DFT results

formula & symmetry & case & functional & remark & result \\
\hline
Pd₂NiZn & No. 123 & - & r2SCAN meta-GGA & - & density of states within about 0.4 eV of the Fermi energy 0.875 states/eV per atom \\
AuSn₄Sb(110) surface & No. 15 & film 11.4 angstroms in thickness & MS-PBEl & - & work function 3.95 eV \\
ZrTaSi(100) surface & No. 129 & film 5.7 angstroms in thickness & optB88-vdW & doubtful: it includes the strain energy of another functional's geometry & E_surf 2.53 J m⁻² \\
delafossite CuAlO₂ & No. 166 & Re_Cu center, substituted fraction x = 1/16 & DD-RSH-CAM & - & net spin magnetisation per cell 4 Bohr magnetons; maximum spin magnetic moment on a single atom 2.211 Bohr magnetons \\
Bi3InSe6 & Cm & Hf substituting for Bi (site 1 of 3), 1 in 9 & DFT (PBEsol) & doubtful: it includes the strain energy of another functional's geometry & energy of substitution -1.93 eV \\
Re2WNi12 & I4/m & - & r²SCAN+rVV10 & - & density of states within about 0.4 eV of the Fermi energy 0.873 states/eV per atom; ΔH_mix relative to ReNi₄ (I4/m) and WNi₄ (I4/m) -2.503 meV atom⁻¹ \\
Cd4S3Se & Cm & - & OFR2 & - & mean atomic volume 25.7 Å^3/atom \\
Eu₂PI(11-20) surface & No. 166 & film 8.5 angstroms in thickness & r2SCAN meta-GGA & - & E_surf 0.75 J m⁻² \\
InGa₃Al₂N₆(10-10) surface & No. 157 & film 14.5 angstroms in thickness & HSE06 hybrid DFT & - & mean nearest-neighbor separation 1.897 Å; z_max − z_min of the slab's atomic positions 13.22 Å; shortest interatomic distance 1.777 Å \\
BaMg₅Au₂(010) surface & No. 71 & film 12.4 angstroms in thickness & DFT (PBEsol) & - & density of states within about 0.2 eV of the Fermi energy 0.556 states/eV per atom \\
GdRu₂B₂(010) surface & No. 70 & film 6.7 angstroms in thickness & PBEsol+SOC & - & net magnetic moment μ 1.39 μB/atom \\
ScV₂B₆ & No. 191 & Zr_V center, substituted fraction x = 1/12 & r2SCAN meta-GGA & - & density of states within about 0.4 eV of the Fermi energy 0.297 states/eV per atom \\
AuCrTe2 & R-3m & (11-20) surface, 9.9 Å film & HSE06 hybrid DFT & - & maximum spin magnetic moment on a single atom 3.685 Bohr magnetons \\
SnGeSi2O8 & P1 & - & DFT-LDA & doubtful: it includes the strain energy of another functional's geometry & ΔH_mix relative to GeSiO₄ (Cc) and SnSiO₄ (Cc) 5.008 meV atom⁻¹ \\
La₂CuZn₄Ga₃ & No. 21 & Li_Zn center (site 3 of 3), substituted fraction x = 1/12 & HSE03 & - & density of states within about 0.4 eV of the Fermi energy 0.385 states/eV per atom \\
Ca2SnS2O2 & Pbam & - & DFT (PBEsol) & - & mean atomic volume 17.8 Å^3/atom \\
CoCuSnBi & No. 156 & - & HSE06 hybrid DFT & doubtful: it includes the strain energy of another functional's geometry & ΔHf 0.21 eV/atom \\
K3H2F & I4/mmm & Cl substituting for F, 1 in 9 & HSE06 hybrid DFT & - & energy of substitution 1.64 eV \\
Ca₃Rh₈In & No. 160 & Pd_Rh center (site 2 of 4), substituted fraction x = 1/32 & r2SCAN meta-GGA & - & energy of substitution -0.43 eV \\
YCoRuGe₂(100) surface & No. 119 & film 4.0 angstroms in thickness & rev-vdW-DF2 & doubtful & net magnetic moment μ 0.14 μB/atom \\
BaRu₂Ge₂(100) surface & No. 70 & film 11.0 angstroms in thickness & HSE06 hybrid DFT & doubtful: it includes the strain energy of another functional's geometry & E_surf 1.39 J m⁻² \\
YSc₂GaN₄ & No. 6 & Mg_Sc center (site 2 of 2), substituted fraction x = 1/8 & PET-OMat-S (machine-learned potential) & - & energy of substitution 2.89 eV \\
YbMgGe & Pnma & neutral Yb vacancy, 24-atom cell & r2SCAN meta-GGA & - & mean outward relaxation of the nearest neighbours around the defect -0.030 Å; greatest distance moved by any host atom 0.182 Å \\
Li₂SrAsH & No. 63 & - & HSE06 hybrid DFT & - & mean atomic volume 17.2 Å^3/atom \\